coincidence interface of tetragonal MoSi2(110) with Ti(0001), matched at 4:9 surface cells, rotated by 0.1°, Ti strained by 2.8% and 2.5% / RPBE (remark: not checked against measurements; an idealized interface) / cleavage work within the MoSi2 film or substrate, leaving its interfacial layer attached: 3.29 J/m^2
coincidence interface of tetragonal MoSi2(110) with Ta-terminated WC-type TaN(0001), matched at 4:9 surface cells, rotated by 0.1°, TaN strained by 2.8% and 2.5% / r²SCAN+rVV10 (remark: not checked against measurements; an idealized interface) / cleavage work within the MoSi2 film or substrate, leaving its interfacial layer attached: 4.34 J/m^2
coincidence interface of tetragonal MoSi2(110) with β-Si3N4(0001), matched at 3:1 surface cells, rotated by 29.9°, Si3N4 strained by 3.1% and 2.8% / PBEsol (remark: not checked against measurements; an idealized interface; a lower structure may exist; its electronic or magnetic state is unsure) / cleavage work within the MoSi2 film or substrate, leaving its interfacial layer attached: 4.05 J/m^2